crystal; symmetry; system; theory; remark; result
YPdZnGe2; I-4m2; Al_Ge, 1 of 10 replaced; rev-vdW-DF2; doubtful: it includes the strain energy of another functional's geometry; ΔE_sub -0.35 eV
InAl2BP4; C2; -; r²SCAN; -; "cell parameter a 7.656 Å; length of lattice vector b 10.75 Å; lattice parameter c 3.783 Å"
Zr5Fe4Rh; P4/mmm; (101) surface, 9.3 Å thick film; LDA; doubtful: it includes the strain energy of another functional's geometry; surface energy 2.90 J m-2
VNiGe; Pnma; (001) surface, 14.0 Å film; HSE; -; computed E_g 0.00 eV